DFT results

RPA@r2SCAN run on PtAu (Pmmn) finished: energy relative to the CuPt type structure = 34.21 meV/atom